Calculated properties

At the HSE06 level, triclinic PbWO6Se (P-1, triclinic) shows a computed band-gap energy of 3.85 eV.

At the r2SCAN+rVV10 level, rhombohedral LiK2SbI6 (R3, rhombohedral) shows a computed band-gap energy of 2.38 eV.

According to HSE06, trigonal TaAgTeO6 (P-31c, trigonal) has a computed band-gap energy of 2.29 eV.

At the HSE06 level, Ca2CuAs2 (C2/m) shows a computed band-gap energy of 0.00 eV.

According to HSE06, monoclinic SnAg2Sb (C2/m, monoclinic) has a computed band-gap energy of 0.00 eV.

At the HSE06 level, orthorhombic CoCaB14 (Imma, orthorhombic) shows a computed band-gap energy of 1.53 eV.

According to HSE06, monoclinic RbLaC2O6 (C2/c, monoclinic) has a computed band-gap energy of 6.14 eV.

According to r2SCAN+U+rVV10, triclinic TiTlK2Cl6 (P-1, triclinic) has a computed band-gap energy of 1.74 eV.